Calculated properties

r2SCAN+rVV10 gives a free-standing (001) slab of polar orthorhombic (Pca21) ZrO2 with 2 cation layers (polar axis along c, 1×2 cell, 1 O²⁻ moved from the negative to the positive face per 53 Å² cell, face polarity as cut) (remark: not checked against measurements; the film left that phase as it relaxed, and what it became depends on the search; the k-mesh can miss a band edge) an ionisation energy (polarization's positive face) of 8.18 eV, an ionisation energy (polarization's negative face) of 8.18 eV, an electron affinity (polarization's positive face) of 3.94 eV and an electron affinity (polarization's negative face) of 3.94 eV.

LDA on r2SCAN+rVV10 geometries gives an m-Hf0.5Zr0.5O2 (-111) slab in vacuum (P21/c, 6 cation layers) (Hf and Zr in alternate planes, 2×1 cell, bare, doped with 1 Si for Hf per 88 Å² cell, dopants in the outermost cation layer) (remark: not checked against measurements) a solution energy (taking up α-cristobalite and giving off monoclinic HfO2) of 0.764 eV per Si and a change on doping in the vacuum-level step (face near the dopants minus far face) of 0.40 eV.

HSE06 on r2SCAN geometries gives an O atom (bonded to 1 In, 1 Ga and 1 Zn; 3.23 Å from the defect) at an O vacancy (charge +2; the missing O was bonded to 2 In and 1 Ga; nearest metals Ga at 2.0 Å, In at 2.2 Å, In at 2.5 Å, Ga at 3.3 Å and Zn at 3.6 Å) in a-In–Ga–Zn–O with cation ratio In:Ga:Zn = 2:1:2 (remark: such values missed their lab check; a learned potential made the glass; includes a lasting rearrangement of the glass) a quadrupole coupling C_Q of ¹⁷O of 4.91 MHz.

DD-PBE0 on HSE06 geometries predicts that the N_B defect in c-BN (charge +1, spin 1/2, about C3v symmetry, nucleus: B with 4 N at 1.51 to 1.57 Å, 1.51 Å from the atom with the most spin, mean of 3 alike) (remark: the sign means little, as η is near 1) has a quadrupole coupling eQVzz/h of ¹¹B of -0.31 MHz.

r2SCAN+rVV10//rev-vdW-DF2 gives SiH2CH3 adsorbed on Si-terminated Mo3Si(110) precovered with 8.9 Cl per nm² (1.35 nm² cell) (remark: the same calculation in rev-vdW-DF2 missed its lab check on clean surfaces; the layer rearranges into a higher form than its reference, and a lower one may exist) a formation energy (against CH4(g), SiH4(g) and H2(g)) of 0.77 eV and a change in adsorption energy from the clean surface (positive if weaker) of 1.97 eV.

transition-state theory with Eckart tunneling on PW6B95-D3(BJ)//ωB97X-D3(BJ) gives the gas-phase ligand exchange Ta((CH3)3CN)(N(CH3)2)3 + SiH2I2 → Ta((CH3)3CN)(N(CH3)2)2I + SiH2IN(CH3)2 (remark: not checked against measurements; a far lower saddle may exist; overstated, as the saddle lies below the reactants) a log10 of the rate constant in cm³ molecule⁻¹ s⁻¹ (100 °C, high-pressure limit) of -13.7, a log10 of the rate constant in cm³ molecule⁻¹ s⁻¹ (200 °C, high-pressure limit) of -14.4, a log10 of the rate constant in cm³ molecule⁻¹ s⁻¹ (300 °C, high-pressure limit) of -14.9 and a log10 of the rate constant in cm³ molecule⁻¹ s⁻¹ (400 °C, high-pressure limit) of -15.2.

r2SCAN predicts that the Cd_Ga-Si_Ga complex in hexagonal GaN (C1-symmetric defect with net charge 0) (remark: the defect has a further local mode, which wasn't calculated) has a mean distance from Si to 4 N neighbours (for the defect's Si) of 1.772 Å and a net spin moment of 0 μB.

PBEsol gives a 6-atom Ta cluster on Rh(111) (unreacted with the surface) (remark: the same calculation in r2SCAN+rVV10 missed its lab check; a larger cell may hold a lower, longer shape) an energy of the heaped or upright form less the flat-lying form of 0.43 eV.

transition-state theory on r2SCAN+rVV10 predicts that one triplet O2 molecule in amorphous-phase TiSi2O6 (at one cell's bottleneck, in a ring of 3 Ti, 4 Si and 7 O atoms, centred 2.33 Å from the nearest atom of the undisturbed glass, closest contact O to O 2.46 Å) (remark: not checked against measurements; a learned potential made the glass; the search can miss sites where the gas takes an electron or reacts; uncertain by an order of magnitude or more; a real film may be far more permeable) has a log10 of the permeability in mol/(m s Pa) (that cell's, dilute gas, 25 °C) of -28.7, a log10 of the permeability in mol/(m s Pa) (that cell's, dilute gas, 200 °C) of -23.7, a log10 of the permeability in mol/(m s Pa) (that cell's, dilute gas, 400 °C) of -21.1 and a log10 of the permeability in mol/(m s Pa) (that cell's, dilute gas, 900 °C) of -18.3.

PBEsol gives B3-type AlN with cation-site occupancies of 12.5% Sr and 12.5% Zr (fully relaxed Al36Sr6Zr6N48 supercell, one special quasi-random structure) (remark: not checked against measurements) a lattice constant a of 4.584 Å.

LAK on r2SCAN geometries gives a Ga atom (bonded to 4 O; 3.61 Å from the defect) at an O vacancy (charge 0; the missing O was bonded to 1 In and 2 Ga; nearest metals Ga at 1.5 Å, Ga at 1.8 Å, In at 2.9 Å, In at 2.9 Å and Zn at 3.2 Å) in amorphous In-Ga-Zn oxide (In:Ga:Zn = 1:2:1) (remark: such values missed their lab check; a learned potential made the glass) a quadrupole coupling C_Q of ⁷¹Ga of 16.2 MHz.

HISS + transition-state theory with a kT/h prefactor gives a near-interface Ge dangling bond with three Ge back-bonds at GeO2/Ge(001) (0.9 Å into the Ge from interface 1, total charge 0, reaction: Ge• + HCl → Ge-Cl + H) (remark: one path at one site in one model; an end point may not be fully relaxed; may include a change elsewhere in the stack; not checked against measurements) a log10 of the zero-point-corrected forward rate per second (at 125 °C) of -4.2, a log10 of the zero-point-corrected forward rate per second (at 400 °C) of 3.0, a log10 of the zero-point-corrected reverse rate per second (at 125 °C) of 8.0 and a log10 of the zero-point-corrected reverse rate per second (at 400 °C) of 10.3.

PBEsol predicts that diffusion of the interstitial F in bulk NiSi2 (remark: the same calculation in r2SCAN missed its lab check) has a migration barrier of 1.16 eV.

ωB97M-V/SMD//B3LYP-D4 predicts that aqueous Cd-Se scission with H3PO4 as the etching species (Cd(OH)(H2O)2-SeH cluster for CdSe) (extra explicit H2O: 3, etchant: 1 mol/L, pathway: direct, no adduct) (remark: this method missed its lab check; includes the metal's uptake of water; the metal may hold too few waters) has a Gibbs energy of the reactant complex relative to the separated reactants (25 °C) of -57.5 kJ/mol, a Gibbs energy of the transition state relative to the separated reactants (2 Cd-O bonds form and Cd-Se breaks, 25 °C) of -14.8 kJ/mol and a Gibbs energy of the product complex relative to the separated reactants (25 °C) of -22.8 kJ/mol.

LC-ωPBE-D3(BJ)/SMD//B3LYP-D4 with no outer waters gives the aqueous conversion of [Ce(C3H6NO3)(H2O)6]²⁺ (capped square antiprismatic, doublet, ligand bound by 1 alcohol OH, 1 amine N and 1 carboxyl O, protonated at coordinated alcohol O) to [Ce(C3H6NO3)(H2O)5]²⁺ (dodecahedral, doublet, ligand bound by 1 alcohol OH, 1 amine N and 1 carboxyl O, protonated at coordinated alcohol O) (balanced by liquid water; ligand, in any protonation state: L-serinate) (remark: not checked against measurements) a standard Gibbs energy change at 25 °C of -2.6 kJ/mol.

r2SCAN molecular dynamics predicts that the recoil ejection of Mo from the surface of Mo(110) covered by a half-monolayer O adlayer in threefold hollows, (2×1) periodicity (surface-normal outward recoil, Er = 11.75 eV, Mo with 10 Mo-Mo / 2 Mo-O bonds to the surface, 1.12 Å below the topmost atom, lateral cell 1.12 nm², 0 K, one trajectory) has a force pulling the Mo back (at 10.6 fs) of 4.86 eV/Å, a force pulling the Mo back (at 23.12 fs) of 2.45 eV/Å, a force pulling the Mo back (at 36.78 fs) of 2.29 eV/Å, a force pulling the Mo back (at 49.12 fs) of 2.83 eV/Å, a force pulling the Mo back (at 65.78 fs) of 2.65 eV/Å and a force pulling the Mo back (at 83.78 fs) of 2.49 eV/Å.

r2SCAN gives the V_Ni–C complex in NiSi (Pnma) (C coordinated by 4 Si and 1 Ni, vacancy formation energy included, C from CH4 releasing H2, removed Ni referenced to elemental Ni) (remark: not checked against measurements) a solution energy (without zero-point energy) of 4.69 eV and a solution energy (with zero-point energy) of 4.14 eV.

r2SCAN+rVV10 predicts that antipolar orthorhombic (Pbca) ZrO2 doped with 6.25 cat.% Sr, charge-compensated by oxygen vacancies on 3.12% of the O sites (lattice-matched to the polar phase's (001) plane under +2% biaxial strain, own minimum-energy orientation, cation disorder from a single Zr30Sr2O62 SQS) has an effective coordination number of Sr of 7.3, a mean bond length of Sr of 2.552 Å, an effective coordination number of Zr of 6.5, a mean bond length of Zr of 2.146 Å, an effective coordination number of O of 3.2 and a mean bond length of O of 2.147 Å.

ωB97M-V/C-PCM//B3LYP-D4 gives the aqueous cleavage of the Si-H bond of Si-H at a corner of a ten-atom cage cut from silicon and capped with H, as on a (111) face (a cluster model of silicon) by NH2O⁻ (3 extra explicit H2O, [etchant] = 1 M, associative pathway) (remark: this method missed its lab check) a Gibbs energy of the reactant complex relative to the separated reactants (25 °C) of 34.9 kJ/mol, a Gibbs energy of the first transition state relative to the separated reactants (Si-O forms, 25 °C) of 34.6 kJ/mol, a Gibbs energy of the first intermediate relative to the separated reactants (adduct, 25 °C) of 1.9 kJ/mol, a Gibbs energy of the second transition state relative to the separated reactants (Si-H breaks, 25 °C) of 96.8 kJ/mol, a Gibbs energy of the second intermediate relative to the separated reactants (with the bond broken and a new group on the center, 25 °C) of 70.0 kJ/mol and a Gibbs energy of the third transition state relative to the separated reactants (H transfer, 25 °C) of 84.2 kJ/mol.

RPBE ΔSCF on r2SCAN+rVV10 geometries predicts that a C atom (bonded to 3 H and C; one of 4 alike) of intact adsorbed SiH2(NEt2)2 on clean c-TaN(100) with a distorted structure (surface coverage 0.65 nm⁻²) (remark: its lab check passed, but had no case like this; the thin slab distorts; the surface is metastable, as it has a lower form; the slab is probably too thin, so it may be 0.4 eV off; the hole is probably overscreened in this small cell) has a core-level C 1s binding energy (from the Fermi level, calibrated to one measured line) of 286.29 eV.

RPBE//rev-vdW-DF2 predicts that CHCCHCC adsorbed on Ir(100) (remark: the same calculation in rev-vdW-DF2 missed its lab check) has a formation energy (against CH4(g) and H2(g)) of 6.76 eV.

ωB97M-V with measured sublimation enthalpies predicts that the reaction Ni(acac)2(g) + CH3CH2OH(g) → Ni(s) + 2 Hacac(g) + CH2CHOH(g) (Hacac: acetylacetone (enol), acac: acetylacetonate) (remark: this method missed its lab check) has a reaction enthalpy at 298 K of 0.55 eV.

HISS gives interstitial O near the interface of amorphous Al2O3 on amorphous InGaZn4O7 (4.3 Å into the amorphous InGaZn4O7 from interface 1, bonded to 1 Ga + 1 In + 2 Zn at charge 0, bonded to 2 Al + 1 In + 1 Zn at charge -2, Fermi level at the VBM of amorphous InGaZn4O7, against O2 molecules) (remark: one site in one model; its depth differs with its charge; not checked against measurements) a formation energy (charge -1) of 3.88 eV.

r2SCAN gives an In atom (bonded to 5 O; 3.58 Å from the defect) at an O vacancy holding one H (charge -1; as H on metal; the missing O was bonded to 1 In and 3 Zn; nearest metals Zn at 1.9 Å, Zn at 2.1 Å, In at 2.3 Å, Zn at 2.4 Å and Zn at 2.8 Å) in amorphous In-Zn mixed oxide with a molar In-to-Zn ratio of 1:2 (remark: such values missed their lab check, which had only other elements; a learned potential made the glass; it may ionize in a larger cell; metals trap two of the electrons, and in HSE06 such forms are almost never as stable as charge +1; the sign means little, as η is near 1) a quadrupole coupling C_Q of ¹¹⁵In of -165 MHz and a field-gradient asymmetry η of 0.99.

RPBE//rev-vdW-DF2 predicts that Al(acac) adsorbed on Al/Cu-terminated η2-CuAl(001) (axes b < c < a) (acac: acetylacetonate) (remark: the same calculation in rev-vdW-DF2 missed its lab check) has a formation energy (against Al(s), CH4(g), H2O(g) and H2(g)) of 4.95 eV.

PBEsol ΔSCF on HSE06 geometries gives an Al atom (bonded to 4 O at 1.71 to 1.78 Å; 4.9 Å from the defect's centre; 0.9 Å into the amorphous Al2O3 from the interface) at an O vacancy with added H (charge +3; 2.1 Å into the amorphous InGaZnO4 from the interface) in a stack of amorphous Al2O3 on an amorphous InGaZnO4 substrate (remark: atoms' shifts narrowly missed their lab check; one small model of the interface; includes a wider rearrangement of the stack; an unsure alignment; atoms move off their sites; the passivant doesn't stay bonded at the defect; the frozen core made Al's shifts 12% off in test molecules) a core-level Al 2p binding-energy shift (relative to the same atom without the defect) of 0.38 eV, an initial-state part of the Al 2p shift (relative to the same atom without the defect) of 0.40 eV and a final-state (screening) part of the Al 2p shift (relative to the same atom without the defect) of -0.02 eV.

r2SCAN on HSE06 geometries gives the P_Si defect in zircon (ZrSiO4) (charge 0, spin 1/2, about Cs symmetry, nucleus: Zr with 8 O at 2.19 to 2.33 Å, with the most spin) (remark: not checked against measurements; this charge is never the stable one) a quadrupole coupling eQVzz/h of ⁹¹Zr of -45.4 MHz.

CCSD(T) with measured sublimation enthalpies gives WO2Cl2(g) + 3 CH3CH(CH3)OH(g) → W(s) + 3 CH3C(CH3)O(g) + 2 HCl(g) + 2 H2O(g) a reaction enthalpy at 298 K of 2.28 eV.

rev-vdW-DF2 predicts that the reaction Ru(acac)(CO)2* → Ru(acac)(CO)* + CO* on Al/Ru-terminated RuAl(110) (acac: acetylacetonate) (remark: this method missed its lab check) has an activation barrier from the adsorbed reactant of 0.54 eV.

r2SCAN+rVV10 predicts that the reaction Si-O + NH3 → Si-NH2 + H-O of one molecule with one Si-O bond in x = 1.5 composition of a-SiOₓ modeled by Si44O66 (at one 1.64 Å bond picked for a low transition state, with the attacked Si bonded to 3 O and 1 Si, and the leaving O to 2 Si at an angle of 141° to the bond, at the transition state) (remark: the glass is a bond-switching model) has an imaginary wavenumber with the rest of the glass held still of 563 cm-1, a distance from the attacked Si to the leaving O of 2.40 Å, a distance from the attacked Si to the molecule's N of 1.82 Å, a distance from the molecule's N to the transferred H of 1.21 Å and a distance from the leaving O to the transferred H of 1.26 Å.

r2SCAN molecular dynamics gives the recoil ejection of O from the surface of rearranged form of fluorinated wurtzite ZnO(10-10), with F (single trajectory, O bonded to 4 Zn atoms of the slab and 1.75 Å lower than the highest atom, given 7.915 eV of kinetic energy along the outward normal, 1.34 nm² supercell, T = 0 K) a magnetic moment within the O's atomic spheres (at 5.63 fs) of 0.00 μB, a magnetic moment within the O's atomic spheres (at 11.93 fs) of 0.00 μB, a magnetic moment within the O's atomic spheres (at 18.26 fs) of 0.00 μB, a magnetic moment within the O's atomic spheres (at 27.92 fs) of 1.14 μB, a magnetic moment within the O's atomic spheres (at 40.06 fs) of 1.30 μB and a magnetic moment within the O's atomic spheres (at 55.95 fs) of 1.46 μB.

PBEsol gives the band of the wag of H bonded to Ru and Si (one mode per cell) at the reacting site after the step Si-H* + Ru(EtCp)(dmpd) → Si-Ru(EtCp)* + Hdmpd (dmpd = 2,4-dimethylpentadienyl) on Si(100)-(2×1):H with one H bonded to each Si of every dimer (simulation cell of 1.2 nm²) (remark: the product may have lower forms) a harmonic wavenumber of 515 cm-1.